Calculated properties

compound, case, functional, remark, result
amorphous SiO₂ surface with 4.1 F atoms per nm², "tetrakis(ethylmethylamido)hafnium adsorbed, in-plane cell area 1.45 nm²", r²SCAN+rVV10, one patch of a glass that a learned potential made; the slab has a lower form, "change in the cell's dipole moment on adsorption (positive if its positive end points outward) 0.84 e Å; zero-point energy (ZPE) contribution to the adsorption energy 0.14 eV; entropy change upon adsorption within the harmonic approximation, T = 250 °C, p = 1 bar -265 J/(mol K)"
TiN(100) (clean surface), "Co(CO)3(NO) adsorbed on a full inhibitor layer of butanethiol (bound by BuSH → C4H9S* + ½ H2; 5.6 per nm²), 1.78 nm² periodic slab, gas held at 10 Pa", transition-state theory on rev-vdW-DF2//r²SCAN+rVV10, not checked against measurements; its electronic state is in doubt; the reference layer relaxed to a lower form; with estimated vibrations, "log10 θ_mol,eq (fractional, non-reactive) at 250 °C -11.4"
amorphous HfO2 with 6.7 OH per nm², "(cyclopentadienyl)tris(dimethylamido)zirconium adsorbed on a full inhibitor layer of butanethiol (bound by BuSH + OH* → C4H9S* + H2O; 3.3 per nm²), less one molecule per cell,, 1.19 nm² cell", HSE06-D3(BJ)//r²SCAN+rVV10, not checked against measurements; one patch of a glass that a learned potential made, molecular ΔE_ads (negative for binding) -1.07 eV